compound, symmetry, system, functional, remark, result
anti-Ruddlesden–Popper Bi2Ca4O, -, "Tm substituting for Ca, Wyckoff 4c, x = 0, y = 0.5, z = 0", r²SCAN+rVV10 with HSE06 band edges, 4f levels left out, E(+1/0) - E_VBM 1.42 eV; E_CBM - E(+1/0) 0.01 eV
rhombohedral B2MnO6Zr (0001), R-3, "outermost layer half a layer of Mn, subsurface BO3, from the bulk band edges", HSE06, -, E_vac − E_VBM 5.69 eV
orthorhombic B2CoMo2 (011), Immm, "outermost layer half a layer of Co, subsurface MoB", r²SCAN, -, outward relaxation of surface Co atoms relative to the slab center -0.18 Å
MnSeO3, P21/c, "(010) surface, ending in Se (out of SeO) over half a plane of Mn2O4, O (out of SeO), O, Mn, O, SeO, SeO, O, Mn, O and SeO, from the bulk band edges", r²SCAN+U, -, electron affinity (EA) 2.27 eV
orthorhombic Au3La4Pd (001), Pmm2, "outermost layer La, subsurface Au", r²SCAN, -, workfunction 2.73 eV
tetragonal NbO5P (001), P4/n, "outermost layer O (out of NbO), subsurface Nb (out of NbO) and 4 O, from the bulk band edges", r²SCAN, -, electron affinity (EA) 5.49 eV
α-MnAs, P63/mmc, -, r²SCAN, -, Mn–As nearest-neighbor distance 2.59 Å
AgAlSeS, Cc, Se vacancy, r²SCAN with HSE06 band edges, -, "spectral width of the emission at T = 300 K (h⁺ capture, initial q = -1) 0.32 eV"